Compound; System; Theory; Remark; Result
amorphous Ga-Zn oxide (Ga:Zn = 1:1); "O atom (bonded to 1 Ga and 3 Zn; 3.12 Å from the defect) at an O vacancy holding one H (charge +1; as H on metal; the missing O was bonded to 1 Ga and 2 Zn; nearest metals Zn at 1.7 Å, Zn at 2.0 Å, Ga at 2.9 Å, Ga at 3.0 Å and Ga at 3.4 Å)"; LAK on r2SCAN geometries; "such values missed their lab check; a learned potential made the glass"; quadrupole coupling C_Q of ¹⁷O 2.95 MHz
a-Ga-Zn-O (cation ratio Ga:Zn = 5:1); "O atom (bonded to 3 Ga; 3.20 Å from the defect) at interstitial H (charge +1; as a hydroxyl; nearest metals Ga at 2.4 Å, Ga at 2.4 Å, Ga at 2.5 Å, Ga at 2.9 Å and Zn at 3.1 Å)"; LAK on r2SCAN geometries; "such values missed their lab check; a learned potential made the glass"; quadrupole coupling C_Q of ¹⁷O 5.28 MHz
amorphous In-Ga-Zn oxide (In:Ga:Zn = 1:1:4); "O atom (bonded to 1 In and 3 Zn; 3.58 Å from the defect) at interstitial H (charge -1; as H on metal; nearest metals Zn at 1.9 Å, In at 1.9 Å, Zn at 2.2 Å, Zn at 2.5 Å and Zn at 3.2 Å)"; LAK on r2SCAN geometries; "such values missed their lab check; a learned potential made the glass; usually not the lowest form at this charge; includes a lasting rearrangement of the glass; the sign means little, as η is near 1"; quadrupole coupling C_Q of ¹⁷O -2.36 MHz
non-crystalline In–Ga–Zn oxide with [In]:[Ga]:[Zn] = 1:4:1; "O atom (bonded to 2 Ga and 1 Zn; 3.12 Å from the defect) at interstitial H (charge -1; as a hydroxyl; nearest metals Zn at 2.3 Å, Ga at 2.3 Å, In at 2.5 Å, Ga at 2.8 Å and Ga at 3.0 Å)"; HSE06 on r2SCAN geometries; "such values missed their lab check; a learned potential made the glass; metals trap two of the electrons, and in HSE06 such forms are almost never as stable as charge +1"; quadrupole coupling C_Q of ¹⁷O 5.80 MHz
a-In-Ga-O (cation ratio In:Ga = 2:1); O atom (bonded to 2 In and 2 Ga at 1.89 to 2.28 Å), defect-free, quenched sample 3; LAK on r2SCAN geometries; "such values missed their lab check; a learned potential made the glass; the sign means little, as η is near 1"; quadrupole coupling C_Q of ¹⁷O -2.49 MHz
non-crystalline In–Ga–Zn oxide with [In]:[Ga]:[Zn] = 2:1:2; "O atom (bonded to 2 In and 1 Ga; 3.30 Å from the defect) at an O vacancy (charge +2; the missing O was bonded to 2 In, 1 Ga and 1 Zn; nearest metals Ga at 2.1 Å, Zn at 2.4 Å, In at 2.4 Å, In at 2.7 Å and Ga at 3.0 Å)"; LAK on r2SCAN geometries; "such values missed their lab check; a learned potential made the glass; includes a lasting rearrangement of the glass"; quadrupole coupling C_Q of ¹⁷O 4.23 MHz
amorphous In-Ga oxide (In:Ga = 1:5); "O atom (bonded to 1 In and 2 Ga; 3.91 Å from the defect) at interstitial H (charge +1; as a hydroxyl; nearest metals Ga at 2.5 Å, Ga at 2.6 Å, In at 2.7 Å, Ga at 3.2 Å and Ga at 3.4 Å)"; LAK on r2SCAN geometries; "such values missed their lab check; a learned potential made the glass; includes a lasting rearrangement of the glass"; quadrupole coupling C_Q of ¹⁷O 4.17 MHz
amorphous In-Ga-Zn oxide (In:Ga:Zn = 1:3:2); "O atom (bonded to 1 In, 1 Ga and 1 Zn; 3.44 Å from the defect) at interstitial H (charge -1; as a hydroxyl; nearest metals Zn at 2.3 Å, Zn at 2.4 Å, Ga at 2.6 Å, In at 2.6 Å and In at 3.0 Å)"; LAK on r2SCAN geometries; "such values missed their lab check; a learned potential made the glass; metals trap two of the electrons, and in HSE06 such forms are almost never as stable as charge +1"; quadrupole coupling C_Q of ¹⁷O 4.59 MHz
non-crystalline In–Ga–Zn oxide with [In]:[Ga]:[Zn] = 2:3:1; "O atom (bonded to 1 In and 2 Zn; 3.05 Å from the defect) at an O vacancy holding one H (charge +1; as H on metal; the missing O was bonded to 1 In, 1 Ga and 2 Zn; nearest metals Zn at 1.9 Å, Zn at 2.0 Å, Ga at 2.1 Å, In at 2.4 Å and In at 3.3 Å)"; HSE06 on r2SCAN geometries; "such values missed their lab check; a learned potential made the glass"; quadrupole coupling C_Q of ¹⁷O 4.94 MHz
a-In-Zn-O (cation ratio In:Zn = 1:1); O atom (bonded to 1 In and 3 Zn at 1.88 to 2.13 Å), defect-free, quenched sample 7; LAK on r2SCAN geometries; "such values missed their lab check; a learned potential made the glass"; quadrupole coupling C_Q of ¹⁷O -1.85 MHz
a-Ga-Zn-O (cation ratio Ga:Zn = 1:5); "O atom (neighbours Zn at 1.82 Å (which has 4 O), Zn at 1.88 Å (4 O), Zn at 1.92 Å (4 O); 3.14 Å from the defect) at an O vacancy holding one H (charge +1; as H on metal; the missing O was bonded to 4 Zn; nearest metals Zn at 1.8 Å, Zn at 1.9 Å, Zn at 2.6 Å, Zn at 2.7 Å and Zn at 3.1 Å)"; LAK on r2SCAN geometries; "such values missed their lab check; a learned potential made the glass"; "quadrupole coupling C_Q of ¹⁷O 4.22 MHz; field-gradient asymmetry η 0.33"
amorphous Ga2O3; "O atom (bonded to 3 Ga; 2.41 Å from the defect) at an O vacancy with one H 2.6 Å away (charge -1; as H on metal; the missing O was bonded to 4 Ga; the metals nearest to the vacant site are Ga at 1.5 Å, Ga at 1.8 Å, Ga at 2.3 Å, Ga at 2.3 Å and Ga at 3.3 Å)"; DFT-r2SCAN; "such values missed their lab check; a learned potential made the glass; metals trap two of the electrons"; "quadrupole coupling C_Q of ¹⁷O 5.63 MHz; field-gradient asymmetry η 0.45"
amorphous In-Zn oxide (In:Zn = 1:2); "O atom (bonded to 1 In and 3 Zn; 3.68 Å from the defect) at interstitial H (charge -1; as H on metal; nearest metals Zn at 1.7 Å, Zn at 1.7 Å, Zn at 2.6 Å, Zn at 2.7 Å and Zn at 2.9 Å)"; HSE06 on r2SCAN geometries; "such values missed their lab check; a learned potential made the glass; usually not the lowest form at this charge; includes a lasting rearrangement of the glass"; quadrupole coupling C_Q of ¹⁷O -1.28 MHz
a-In-Ga-O (cation ratio In:Ga = 1:2); "O atom (bonded to 1 In and 2 Ga; 3.11 Å from the defect) at an O vacancy (charge 0; the missing O was bonded to 1 In and 2 Ga; nearest metals Ga at 1.5 Å, In at 1.5 Å, Ga at 2.5 Å, Ga at 3.3 Å and In at 3.4 Å)"; DFT-r2SCAN; "such values missed their lab check; a learned potential made the glass"; "quadrupole coupling C_Q of ¹⁷O 5.57 MHz; field-gradient asymmetry η 0.26"
a-Ga-Zn-O (cation ratio Ga:Zn = 2:1); "O atom (bonded to 3 Ga; 3.72 Å from the defect) at an O vacancy (charge +2; the missing O was bonded to 2 Ga and 1 Zn; nearest metals Ga at 2.3 Å, Zn at 2.3 Å, Ga at 2.4 Å, Ga at 3.1 Å and Ga at 3.4 Å)"; LAK on r2SCAN geometries; "such values missed their lab check; a learned potential made the glass"; quadrupole coupling C_Q of ¹⁷O 5.49 MHz
non-crystalline In–Ga–Zn oxide with [In]:[Ga]:[Zn] = 2:1:3; "O atom (bonded to 2 In and 2 Zn; 3.60 Å from the defect) at an O vacancy (charge +2; the missing O was bonded to 3 In and 1 Zn; nearest metals Zn at 2.1 Å, In at 2.2 Å, In at 2.4 Å, In at 2.6 Å and In at 3.5 Å)"; LAK on r2SCAN geometries; "such values missed their lab check; a learned potential made the glass; includes a lasting rearrangement of the glass; the sign means little, as η is near 1"; quadrupole coupling C_Q of ¹⁷O -2.49 MHz